HSE run on Sr2Ni12Ge7 in P-6 finished: theoretical electronic band gap = 0.00 eV
r²SCAN run on AlPO4 in I-4 finished: m*_DOS (electrons) = 0.56 m_e, effective density of states in the conduction band at 300 K = 1.1e+19 cm^-3, energy separation between the two lowest conduction bands = 3.13 eV, m_h* = 5.9 m_e, valence band DOS mass = 8.8 m_e, valence band effective density of states N_v at 300 K = 6.6e+20 cm^-3
r2SCAN+rVV10 shifted to the HSE06 gap run on C32H30Cu2N6O6 in P-1 finished: energy at which direct absorption first reaches 1 per micrometre = 3.55 eV, theoretical onset–gap separation (E_onset − E_gap) = 0.03 eV, energy at which direct absorption first reaches 10 per micrometre = 4.87 eV, absorption coefficient at 589 nm from direct transitions = 0.00 per μm, ideal solar cell efficiency for a 0.5 μm thick absorber with direct absorption only = 0.2 %
r²SCAN run on Ca2MgCu4 in I4/mcm finished: smallest copper–copper separation d_min = 2.36 Å, closest Mg–Cu contact distance = 2.89 Å, closest Ca–Cu contact distance = 2.93 Å
r2SCAN shifted to the HSE06 gap run on open-framework Si (Si24) finished: theoretical onset–gap separation (E_onset − E_gap) = 0.86 eV, energy at which direct absorption first reaches 10 per micrometre = 2.83 eV, absorption coefficient at 589 nm from direct transitions = 2.6 per μm, ideal solar cell efficiency for a 0.5 μm thick absorber with direct absorption only = 12.7 %
r²SCAN run on PoO(SeO3) in Ima2 finished: number of electrons in occupied 6p states per Po atom = 1.6, occupied Po 6p band center relative to the valence band maximum = -4.55 eV, number of electrons in occupied 4p states per Se atom = 2.1, occupied Se 4p band center relative to the valence band maximum = -4.76 eV, number of electrons in occupied 2p states per O atom = 4.9, occupied O 2p band center relative to the valence band maximum = -2.61 eV
r2SCAN+rVV10 run on K3Na5Cl8 in R-3m finished: ΔH_f = -2.18 eV per atom
r²SCAN run on ScPd2In2 in P-3m1 finished: abs(C_Q) for Pd = 40.1 MHz, highest Pd NQR frequency = 12.0 MHz, In-site V_zz = -12.5 ×10²¹ V/m², In-site field-gradient asymmetry parameter = 0.00, abs(C_Q) for In = 233 MHz, highest In NQR frequency = 38.9 MHz